DFT results

- interstitial H in amorphous In-Al-Zn oxide (In:Al:Zn = 3:1:2), 154-atom sample no. 5: DD-PBE0 + transition-state theory with r2SCAN prefactors (remark: a learned potential made the glass; the activation energy is too high, to judge by measurements on In-Ga-Zn oxides) activation energy of the defect's diffusivity (charge +1, 100 to 400 °C) 1.16 eV, log10 of the diffusivity's Arrhenius prefactor in cm²/s (charge +1, 100 to 400 °C) -1.9